Calculated properties

Ga1.875Lu0.125O3 (C2/m), random alloy; HSE06; calculated E_g^SOC: 4.10 eV; calculated direct band gap: 4.29 eV
YRhIn (P-62m), (10-10) surface, ending in Y over Rh; r²SCAN; displacement of surface yttrium atoms away from the middle of the slab: -0.24 angstrom
orthorhombic BaLaAuSeS2 (Cmcm), N substituting for S; HSE06; ε(+/-) − E_v: 0.85 eV; E_c − ε(+/-): 1.58 eV
tetragonal Cu2ZnSnSe4 (I-42m), N substituting for Se, in the growth that favours it most; r²SCAN with HSE06 band edges; E_f(q = 0, E_F = E_VBM): 3.14 eV; E_f(q = -1, E_F = E_VBM): 3.19 eV